rev-vdW-DF2 gives a Nb-for-W substitution in WCrFe in Imma (substitution level 1/12) (remark: doubtful: it includes the strain energy of another functional's geometry) an energy of substitution of -0.21 eV.

HSE06 gives a neutral Al-on-In antisite in In2Al2P3As in Cmm2 (32-atom cell) a calculated largest E_g near the Fermi energy of 1.976 eV and a calculated HOMO-LUMO gap of 1.976 eV.

PBEsol gives a neutral Ag monovacancy (next to 6 Ag, 3 In and 5 Mg) in Mg2Ag3In in Cmmm (36-atom simulation cell, with respect to the elemental phases) an E_f of 0.49 eV.

PET-MAD-S 1.6 (machine-learned potential) gives Sc4Ir2Pt in R-3m a lowest zone-centre optic mode frequency (negative when imaginary) of 82.97 cm⁻¹.